{"compound": "CeZnPO", "space_group": "R-3m, no. 166", "method": "mBEEF", "net magnetic moment μ [μB/atom]": 0.25}